When Li7CBr3 [P6/mmm, no. 191] is calculated with r2SCAN+rVV10, the quadrupole coupling constant CQ of ⁷Li is 0.625 MHz. We ran r2SCAN+rVV10 on Li4OBr2 [P-6, no. 174] and found that its quadrupole coupling constant CQ of ⁷Li is 0.701 MHz. We ran r2SCAN+U on O2-LiCoO2 [P63mc] and found that its quadrupole coupling constant CQ of ⁷Li is 0.025 MHz.